Task: estimate the PBEsol ΔSCF on r2SCAN+rVV10 geometries result for a Mg atom (bonded to 3 O of the surface) of the adsorbed product of the step O-H* + O-Mg(C5H5)* → (O)2Mg* + CpH (earlier: MgCp2 binds at O-H and loses Cp as CpH) on hydroxylated MgO(111), with 13.1 bridging OH per nm² (coverage 1.09 per nm²) (remark: its lab check passed, but had no case like this; its calibration, in a metal, may not carry over; the product may have lower forms).
Answer: Mg 2p3/2 core ionization energy (relative to the vacuum level of the surface with no adsorbate, calibrated using one experimental peak) 53.02 eV

Task: estimate the PBEsol ΔSCF on r2SCAN+rVV10 geometries result for a Mg atom (bonded to 10 C, and to O of the surface) of intact adsorbed Mg(EtCp)2 on SiO2(101) (α-cristobalite, single SiOH: 4.9 nm⁻²) (coverage 0.61 per nm²) (remark: its lab check passed, but had no case like this; its calibration, in a metal, may not carry over).
Answer: Mg 2p3/2 core ionization energy (relative to the vacuum level of the surface with no adsorbate, calibrated using one experimental peak) 55.83 eV